Simulation summary

LiSn (Pm-3m) | r2SCAN | magnetic moment 0.00 μB per atom
AgF10Rb4Sc (P4/mmm) | r2SCAN+rVV10 | magnetic moment 0.00 μB per atom
AuSn2 (Pa-3) | r2SCAN | magnetic moment 0.00 μB per atom
Mg3Ru2 (P4_132) | r2SCAN | magnetic moment 0.00 μB per atom